Simulation summary

HSE06 on r²SCAN geometries run on amorphous indium gallium zinc oxide with an atomic ratio of In:Ga:Zn = 3:1:1, O atom (bonded to 2 Ga and 1 Zn; 3.89 Å from the defect) at interstitial H (charge -1; as a hydroxyl; nearest metals Zn at 2.5 Å, Ga at 2.7 Å, In at 2.7 Å, Zn at 2.7 Å and In at 2.9 Å) (remark: such values missed their lab check; a learned potential made the glass; it may ionize in a larger cell; metals trap two of the electrons, and in HSE06 such forms are almost never as stable as charge +1) finished: C_Q(¹⁷O) = 5.98 MHz
r2SCAN run on InGaZnO4 (amorphous, low density, 5.53 g/cm³), O atom (bonded to 3 In and 1 Zn; 3.99 Å from the defect) at an O vacancy with one H 4.3 Å away (charge +1; as H on metal; the missing O was bonded to 3 Ga and 1 Zn; the metals nearest to the vacant site are Ga at 2.1 Å, Zn at 2.2 Å, Ga at 2.4 Å, Ga at 2.5 Å and Ga at 3.1 Å) (remark: such values missed their lab check; a learned potential made the glass; the structure isn't a minimum in HSE06) finished: C_Q(¹⁷O) = -2.66 MHz, asymmetry η_Q of the quadrupole coupling tensor = 0.33
HSE06 on r²SCAN geometries run on amorphous In-Ga-O with In:Ga = 1:2, O atom (neighbours Ga at 1.85 Å (which has 4 O), In at 2.08 Å (5 O), In at 2.19 Å (6 O); 2.56 Å from the defect) at interstitial H (charge -1; as H on metal; nearest metals Ga at 1.5 Å, Ga at 2.8 Å, Ga at 3.0 Å, Ga at 3.3 Å and In at 3.4 Å) (remark: such values missed their lab check; a learned potential made the glass; usually not the lowest form at this charge) finished: C_Q(¹⁷O) = 5.63 MHz, asymmetry η_Q of the quadrupole coupling tensor = 0.62
HSE06 on r²SCAN geometries run on amorphous In-Ga-Zn oxide (In:Ga:Zn = 3:2:1), O atom (bonded to 1 In and 2 Ga; 2.70 Å from the defect) at an O vacancy with two H 2.1 and 4.1 Å away (charge +2; as one H on metal and a hydroxyl; the missing O was bonded to 1 In and 2 Ga; the metals nearest to the vacant site are Ga at 2.4 Å, In at 2.5 Å, Ga at 2.6 Å, In at 3.2 Å and In at 3.3 Å) (remark: such values missed their lab check; a learned potential made the glass; the sign means little, as η is near 1) finished: C_Q(¹⁷O) = 4.31 MHz
r2SCAN run on amorphous In-Ga-O with In:Ga = 1:5, O atom (bonded to 1 In and 2 Ga; 2.55 Å from the defect) at an O vacancy (charge +2; the missing O was bonded to 3 Ga; nearest metals Ga at 1.9 Å, Ga at 2.2 Å, Ga at 2.8 Å, Ga at 3.0 Å and Ga at 3.3 Å) (remark: such values missed their lab check; a learned potential made the glass; includes a lasting rearrangement of the glass) finished: C_Q(¹⁷O) = 3.57 MHz, asymmetry η_Q of the quadrupole coupling tensor = 0.30
LAK on r²SCAN geometries run on amorphous Ga-Zn-O with Ga:Zn = 1:5, O atom (bonded to 4 Zn; 2.93 Å from the defect) at an O vacancy (charge 0; the missing O was bonded to 4 Zn; nearest metals Zn at 1.3 Å, Zn at 1.7 Å, Zn at 1.8 Å, Zn at 2.9 Å and Zn at 3.5 Å) (remark: such values missed their lab check; a learned potential made the glass) finished: C_Q(¹⁷O) = 1.02 MHz
LAK on r²SCAN geometries run on amorphous In-Zn oxide (In:Zn = 1:2), O atom (bonded to 1 In and 3 Zn; 2.99 Å from the defect) at an O vacancy holding two H (charge +2; as one H on metal and a hydroxyl; the missing O was bonded to 2 In and 2 Zn; nearest metals Zn at 1.9 Å, In at 2.4 Å, Zn at 2.7 Å, In at 2.7 Å and Zn at 3.1 Å) (remark: such values missed their lab check; a learned potential made the glass) finished: C_Q(¹⁷O) = -3.47 MHz
r2SCAN run on amorphous In-Ga-Zn oxide (In:Ga:Zn = 1:3:2), O atom (bonded to 1 In and 2 Zn; to 2 In and 2 Zn without the defect; 2.34 Å from the defect) at interstitial H (charge -1; as a hydroxyl; nearest metals Ga at 2.4 Å, Zn at 2.5 Å, In at 2.6 Å, Zn at 2.8 Å and Zn at 2.8 Å) (remark: such values missed their lab check; a learned potential made the glass; metals trap two of the electrons, and in HSE06 such forms are almost never as stable as charge +1) finished: C_Q(¹⁷O) = 5.27 MHz, asymmetry η_Q of the quadrupole coupling tensor = 0.21
LAK on r²SCAN geometries run on amorphous In-Ga-O with In:Ga = 2:1, O atom (bonded to 2 In and 1 Ga; 2.55 Å from the defect) at an O vacancy holding two H (charge 0; as two H on metals; the missing O was bonded to 1 In and 2 Ga; nearest metals Ga at 1.9 Å, Ga at 2.0 Å, In at 2.5 Å, In at 3.1 Å and In at 3.3 Å) (remark: such values missed their lab check; a learned potential made the glass) finished: C_Q(¹⁷O) = 4.29 MHz
LAK on r²SCAN geometries run on amorphous Ga-Zn-O with Ga:Zn = 5:1, O atom (bonded to 3 Ga; 3.29 Å from the defect) at interstitial H (charge +1; as a hydroxyl; nearest metals Ga at 2.3 Å, Ga at 2.4 Å, Ga at 2.5 Å, Ga at 2.6 Å and Ga at 3.4 Å) (remark: such values missed their lab check; a learned potential made the glass; includes a lasting rearrangement of the glass) finished: C_Q(¹⁷O) = 6.27 MHz
LAK on r²SCAN geometries run on amorphous In-Ga-O with In:Ga = 3:1, O atom (bonded to 3 In; 2.55 Å from the defect) at an O vacancy holding two H (charge +2; as one H on metal and a hydroxyl; the missing O was bonded to 3 In and 1 Ga; nearest metals In at 2.1 Å, Ga at 2.2 Å, In at 2.2 Å, In at 2.5 Å and In at 3.4 Å) (remark: such values missed their lab check; a learned potential made the glass) finished: C_Q(¹⁷O) = 5.51 MHz
r²SCAN with semicore states run on amorphous In-Zn-O with In:Zn = 5:1, O atom (bonded to 2 In and 1 Zn at 1.93 to 2.10 Å), defect-free, quenched sample 6 (remark: such values missed their lab check; a learned potential made the glass) finished: C_Q(¹⁷O) = 5.37 MHz
r2SCAN run on amorphous indium gallium zinc oxide with an atomic ratio of In:Ga:Zn = 4:1:1, O atom (bonded to 1 In, 1 Ga and 1 Zn; to 2 In, 1 Ga and 1 Zn without the defect; 2.71 Å from the defect) at interstitial H (charge -1; as a hydroxyl; nearest metals Ga at 2.5 Å, Ga at 2.5 Å, In at 2.6 Å, In at 2.7 Å and In at 2.8 Å) (remark: such values missed their lab check; a learned potential made the glass; the structure isn't a minimum in HSE06; metals trap two of the electrons, and in HSE06 such forms are almost never as stable as charge +1) finished: C_Q(¹⁷O) = 3.65 MHz, asymmetry η_Q of the quadrupole coupling tensor = 0.80
LAK on r²SCAN geometries run on amorphous indium gallium zinc oxide with an atomic ratio of In:Ga:Zn = 1:1:4, O atom (bonded to 1 In, 1 Ga and 1 Zn; to 1 In, 1 Ga and 2 Zn without the defect; 1.84 Å from the defect) at interstitial H (charge +1; as a hydroxyl; nearest metals Zn at 2.4 Å, Ga at 2.4 Å, Zn at 2.6 Å, In at 2.7 Å and Ga at 3.3 Å) (remark: such values missed their lab check; a learned potential made the glass; includes a lasting rearrangement of the glass) finished: C_Q(¹⁷O) = 2.30 MHz
HSE06 on r²SCAN geometries run on amorphous In-Zn-O with In:Zn = 1:3, O atom (bonded to 1 In and 3 Zn; 3.49 Å from the defect) at interstitial H (charge -1; as H on metal; nearest metals Zn at 1.6 Å, Zn at 1.7 Å, In at 3.0 Å, Zn at 3.0 Å and In at 3.1 Å) (remark: such values missed their lab check; a learned potential made the glass; the structure isn't a minimum in HSE06; usually not the lowest form at this charge) finished: C_Q(¹⁷O) = 3.15 MHz
HSE06 on r²SCAN geometries run on amorphous In-Ga-O with In:Ga = 1:1, O atom (neighbours Ga at 1.79 Å (which has 4 O), Ga at 1.89 Å (3 O), Ga at 2.00 Å (5 O); 2.77 Å from the defect) at an O vacancy with one H 3.0 Å away (charge +1; as H on metal; the missing O was bonded to 2 In and 2 Ga; the metals nearest to the vacant site are In at 2.2 Å, Ga at 2.4 Å, Ga at 2.4 Å, In at 2.8 Å and Ga at 3.4 Å) (remark: such values missed their lab check; a learned potential made the glass) finished: C_Q(¹⁷O) = 6.21 MHz, asymmetry η_Q of the quadrupole coupling tensor = 0.64
r2SCAN run on amorphous indium gallium zinc oxide with an atomic ratio of In:Ga:Zn = 1:3:6, O atom (bonded to 1 In and 2 Ga; 3.85 Å from the defect) at an O vacancy (charge +2; the missing O was bonded to 1 Ga and 3 Zn; nearest metals Zn at 2.2 Å, Ga at 2.3 Å, Zn at 2.5 Å, Zn at 2.6 Å and Ga at 3.1 Å) (remark: such values missed their lab check; a learned potential made the glass; includes a lasting rearrangement of the glass) finished: C_Q(¹⁷O) = 4.86 MHz, asymmetry η_Q of the quadrupole coupling tensor = 0.33
HSE06 on r²SCAN geometries run on amorphous Ga-Zn-O with Ga:Zn = 2:1, O atom (bonded to 2 Ga and 1 Zn; 1.62 Å from the defect) at interstitial H (charge +1; as a hydroxyl; nearest metals Ga at 2.4 Å, Zn at 2.5 Å, Zn at 2.6 Å, Ga at 2.7 Å and Ga at 3.0 Å) (remark: such values missed their lab check; a learned potential made the glass; includes a lasting rearrangement of the glass) finished: C_Q(¹⁷O) = 4.09 MHz
LAK on r²SCAN geometries run on amorphous In-Zn-O with In:Zn = 1:1, O atom (bonded to 2 In and 2 Zn; 3.68 Å from the defect) at an O vacancy holding two H (charge 0; as two H on metals; the missing O was bonded to 3 In; nearest metals In at 1.9 Å, In at 2.3 Å, In at 2.4 Å, Zn at 3.2 Å and Zn at 3.3 Å) (remark: such values missed their lab check; a learned potential made the glass; includes a lasting rearrangement of the glass) finished: C_Q(¹⁷O) = -1.20 MHz
HSE06 on r²SCAN geometries run on amorphous indium gallium zinc oxide with an atomic ratio of In:Ga:Zn = 1:4:1, O atom (bonded to 2 Ga and 2 Zn; 3.41 Å from the defect) at interstitial H (charge +1; as a hydroxyl; nearest metals Ga at 2.4 Å, Ga at 2.4 Å, Zn at 2.4 Å, Ga at 2.8 Å and Zn at 3.1 Å) (remark: such values missed their lab check; a learned potential made the glass) finished: C_Q(¹⁷O) = 4.33 MHz
HSE06 on r²SCAN geometries run on amorphous In-Zn-O with In:Zn = 1:5, O atom (bonded to 4 Zn; 2.84 Å from the defect) at an O vacancy holding one H (charge -1; as H on metal; the missing O was bonded to 4 Zn; nearest metals Zn at 1.7 Å, Zn at 1.8 Å, Zn at 1.9 Å, Zn at 2.1 Å and Zn at 3.2 Å) (remark: such values missed their lab check; a learned potential made the glass; it may ionize in a larger cell; metals trap two of the electrons, and in HSE06 such forms are almost never as stable as charge +1) finished: C_Q(¹⁷O) = -3.24 MHz
HSE06 on r²SCAN geometries run on amorphous indium gallium zinc oxide with an atomic ratio of In:Ga:Zn = 1:2:1, O atom (bonded to 2 Ga and 1 Zn; 2.63 Å from the defect) at an O vacancy holding two H (charge 0; as two H on metals; the missing O was bonded to 2 Ga and 1 Zn; nearest metals Ga at 1.7 Å, Zn at 2.6 Å, Ga at 2.6 Å, Ga at 3.1 Å and Ga at 3.1 Å) (remark: such values missed their lab check; a learned potential made the glass; includes a lasting rearrangement of the glass) finished: C_Q(¹⁷O) = 5.85 MHz
HSE06 on r²SCAN geometries run on amorphous In-Zn-O with In:Zn = 2:1, O atom (bonded to 3 In and 1 Zn; 3.44 Å from the defect) at interstitial H (charge -1; as a hydroxyl; nearest metals In at 2.5 Å, Zn at 2.5 Å, In at 2.6 Å, In at 2.7 Å and In at 3.0 Å) (remark: such values missed their lab check; a learned potential made the glass; it may ionize in a larger cell; metals trap two of the electrons, and in HSE06 such forms are almost never as stable as charge +1; the sign means little, as η is near 1) finished: C_Q(¹⁷O) = -1.44 MHz
LAK on r²SCAN geometries run on amorphous indium gallium zinc oxide with an atomic ratio of In:Ga:Zn = 2:3:1, O atom (bonded to 1 In and 2 Ga; 3.07 Å from the defect) at an O vacancy with one H 3.9 Å away (charge -1; as H on metal; the missing O was bonded to 1 In, 2 Ga and 1 Zn; the metals nearest to the vacant site are Zn at 1.5 Å, Ga at 1.8 Å, Ga at 2.1 Å, Zn at 2.6 Å and In at 3.6 Å) (remark: such values missed their lab check; a learned potential made the glass; metals trap two of the electrons, and in HSE06 such forms are almost never as stable as charge +1) finished: C_Q(¹⁷O) = 4.94 MHz